Simulation summary

With r2SCAN+rVV10, we obtain for Ag₂ZnSnTe₃Se in Cm a light transmittance τv of a layer of thickness 10 nm under daylight illumination of 60 %, a Q_LSP (−ε′/ε″) at 633 nm of 0.00, a power reflection coefficient at 633 nm of 28 %, a variation of reflectance R with polarisation at 633 nm of 5 points, an average interband ε2 from 800 to 2500 nm of 4.2 and a spectrally averaged (700–1350 nm) volume-normalised absorption of a small nanosphere in water of 3.4 μm² per μm³. Calculations on ZnCr2Te4 in Fd-3m with r2SCAN yield a light transmittance τv of a layer of thickness 10 nm under daylight illumination of 35 %, a Q_LSP (−ε′/ε″) at 633 nm of 0.00, a power reflection coefficient at 633 nm of 38 %, a variation of reflectance R with polarisation at 633 nm of 0 points, an average interband ε2 from 800 to 2500 nm of 3.0 and a spectrally averaged (700–1350 nm) volume-normalised absorption of a small nanosphere in water of 2.08 μm² per μm³. With r2SCAN+rVV10, we obtain for Cu₂ZnGeTe₃S in Cm a light transmittance τv of a layer of thickness 10 nm under daylight illumination of 54 %, a Q_LSP (−ε′/ε″) at 633 nm of 0.00, a power reflection coefficient at 633 nm of 29 %, a variation of reflectance R with polarisation at 633 nm of 3 points, an average interband ε2 from 800 to 2500 nm of 6.1 and a spectrally averaged (700–1350 nm) volume-normalised absorption of a small nanosphere in water of 4.0 μm² per μm³. With r2SCAN, we obtain for CaLaFeVO₆ in Pc a light transmittance τv of a layer of thickness 10 nm under daylight illumination of 84 %, a Q_LSP (−ε′/ε″) at 633 nm of 0.00, a power reflection coefficient at 633 nm of 17 %, a variation of reflectance R with polarisation at 633 nm of 4 points, an average interband ε2 from 800 to 2500 nm of 6.1 and a spectrally averaged (700–1350 nm) volume-normalised absorption of a small nanosphere in water of 5.54 μm² per μm³. Calculations on Si₂TeS in Pm with r2SCAN+rVV10 yield a light transmittance τv of a layer of thickness 10 nm under daylight illumination of 17 %, a Q_LSP (−ε′/ε″) at 633 nm of 0.00, a power reflection coefficient at 633 nm of 58 %, a variation of reflectance R with polarisation at 633 nm of 10 points, an average interband ε2 from 800 to 2500 nm of 12.9 and a spectrally averaged (700–1350 nm) volume-normalised absorption of a small nanosphere in water of 2.4 μm² per μm³. With r2SCAN+rVV10, we obtain for In₄SbAs₃ in P-43m a light transmittance τv of a layer of thickness 10 nm under daylight illumination of 36 %, a Q_LSP (−ε′/ε″) at 633 nm of 0.00, a power reflection coefficient at 633 nm of 41 % and a variation of reflectance R with polarisation at 633 nm of 0 points. With r2SCAN, we obtain for HfSe5 in Cmcm a light transmittance τv of a layer of thickness 10 nm under daylight illumination of 43 %, a Q_LSP (−ε′/ε″) at 633 nm of 0.22, a power reflection coefficient at 633 nm of 51 % and a variation of reflectance R with polarisation at 633 nm of 42 points. Calculations on TiRuO₄ in Cmmm with r2SCAN yield a light transmittance τv of a layer of thickness 10 nm under daylight illumination of 69 %, a Q_LSP (−ε′/ε″) at 633 nm of 0.00, a power reflection coefficient at 633 nm of 32 %, a variation of reflectance R with polarisation at 633 nm of 26 points, an average interband ε2 from 800 to 2500 nm of 4.3 and a spectrally averaged (700–1350 nm) volume-normalised absorption of a small nanosphere in water of 3.5 μm² per μm³. Calculations on stannite Cu₂HgSnTe₄ with r2SCAN+rVV10 yield a light transmittance τv of a layer of thickness 10 nm under daylight illumination of 44 %, a Q_LSP (−ε′/ε″) at 633 nm of 0.00, a power reflection coefficient at 633 nm of 34 % and a variation of reflectance R with polarisation at 633 nm of 1 points. Calculations on ZnGaSnSb₃ in Imm2 with r2SCAN yield a light transmittance τv of a layer of thickness 10 nm under daylight illumination of 32 %, a Q_LSP (−ε′/ε″) at 633 nm of 0.00, a power reflection coefficient at 633 nm of 41 %, a variation of reflectance R with polarisation at 633 nm of 4 points, an average interband ε2 from 800 to 2500 nm of 7.0 and a spectrally averaged (700–1350 nm) volume-normalised absorption of a small nanosphere in water of 2.62 μm² per μm³. With r2SCAN+rVV10, we obtain for BiInS2 in P21/m a light transmittance τv of a layer of thickness 10 nm under daylight illumination of 43 %, a Q_LSP (−ε′/ε″) at 633 nm of 0.00, a power reflection coefficient at 633 nm of 35 %, a variation of reflectance R with polarisation at 633 nm of 5 points, an average interband ε2 from 800 to 2500 nm of 1.6 and a spectrally averaged (700–1350 nm) volume-normalised absorption of a small nanosphere in water of 1.49 μm² per μm³. With r2SCAN+rVV10, we obtain for lead dioxide in Pnma a light transmittance τv of a layer of thickness 10 nm under daylight illumination of 68 %, a Q_LSP (−ε′/ε″) at 633 nm of 0.00, a power reflection coefficient at 633 nm of 22 % and a variation of reflectance R with polarisation at 633 nm of 3 points.